DFT results

tetragonal NbZnGaAl (space group I-4m2) by r2SCAN -> theoretical density 6.76 g/cm^3, E_hull (compound itself excluded from the hull) 80 meV/atom, atomisation energy per atom 3.89 eV atom⁻¹, electronic density of states at the Fermi level N(EF) 0.34 per eV per atom
monoclinic Be2BPN4 (space group P2_1/c) by r2SCAN -> theoretical density 3.23 g/cm^3, E_hull (compound itself excluded from the hull) 91 meV/atom, atomisation energy per atom 5.67 eV atom⁻¹